First-principles data

With SCAN+rVV10, we obtain for Sc2B3N5 (I-4m2) an electron band mass of 0.63 m0.

With TASK, we obtain for C16H30Si2 (P-1) a calculated electronic band gap of 4.30 eV.

With PET-OMat-S (machine-learned potential), we obtain for CeSF (P4/nmm) (-0.75% isotropic strain within the (001) plane) a strain-induced change in total energy of 0.907 meV per atom and an average in-plane normal stress (+ tensile, − compressive) of -1.075 GPa.

Calculations on LiTaO3 (Pnma) with DD-r²SCANH yield a calculated smallest direct gap of 4.971 eV. Measurements on LiTaO3 (R3c) find a smallest direct gap of 4.9 eV (298 K).

With DFT-HSE06, we obtain for PbMgPF (P4/nmm) (on the lattice of BaMgPF) a calculated smallest direct gap of 1.593 eV.

Calculations on IrPd3Ni (Cm) with MACE-MPA-0 (machine-learned potential) yield a Voigt–Reuss–Hill shear modulus of 71.09 GPa, a Hill-averaged Young's modulus of 190.0 GPa, a polycrystalline Poisson's ratio ν (Hill average) of 0.336, an isotropic aggregate V_P of 4.668 km/s, a transverse acoustic velocity v_T in polycrystalline form of 2.320 km/s and a Debye temperature from elastic constants of 319.1 K.

Calculations on Zr8Co6PdPt (P2/m) with TM yield a magnetic moment of 0.40 Bohr magnetons per atom.

Calculations on V2CrMn (P4/mmm) with PET-OMat-S (machine-learned potential) (remark: without LO-TO splitting) yield an ω_max(Γ) of 321 cm⁻¹.